Formula; Symmetry; Case; Functional; Film refractive index at 248 nm; Thin-film extinction coefficient (k) at λ = 248 nm
Ruddlesden–Popper Sr3V2O7; -; gap: own, wavelength: 248, period: 100, width: 30, height: 150; r²SCAN+U, with independent particles; 2.07; 1.10
cubic BaSnO3; -; gap: G0W0, wavelength: 248, period: 100, width: 30, height: 150; r²SCAN with the gap of G₀W₀@r²SCAN, with independent particles; 2.11; 0.18
Ti2ZnIn; P4/mmm; gap: HSE06, wavelength: 248, period: 100, width: 30, height: 150; PBEsol, with independent particles; 2.40; 2.53
Sn3Te2Se; Pnma, #62; gap: own, wavelength: 248, period: 100, width: 30, height: 150; r²SCAN+rVV10, with independent particles; 1.43; 2.61
Bi4Fe3ScO12; C2; gap: HSE06, wavelength: 248, period: 100, width: 30, height: 150; r²SCAN with the gap of HSE06, with independent particles; 2.99; 0.69
LaZnSbO; P4/nmm, #129; gap: G0W0, wavelength: 248, period: 100, width: 30, height: 150; r²SCAN with the gap of G₀W₀@r²SCAN, with independent particles; 1.85; 2.70
Sr2Ru3O8; C2/m; gap: own, wavelength: 248, period: 100, width: 30, height: 150; r²SCAN, with independent particles; 2.39; 0.60
CuNi3O6; P-1, #2; gap: HSE06, wavelength: 248, period: 100, width: 30, height: 150; r²SCAN, with independent particles; 1.59; 1.51